First-principles data

Formula	Symmetry	Theory	Volume [Å³/atom]
V6SiAs	Pm-3, No. 200	r2SCAN meta-GGA	12.9